First-principles data

r2SCAN meta-GGA predicts that orthorhombic MoMnCo₆ [Pmm2, No. 25] has a theoretical band gap Eg of 0.00 eV.
r2SCAN+U+rVV10 gives rhombohedral MgVI₆ [R-3m, No. 166] a theoretical band gap Eg of 0.33 eV.
r2SCAN+rVV10 gives tetragonal CsLiAg₂Cl₄ [I-42m, No. 121] a theoretical band gap Eg of 2.20 eV.
HSE06 hybrid DFT predicts that orthorhombic In₅Te₃ [Cmcm, No. 63] has a theoretical band gap Eg of 0.00 eV.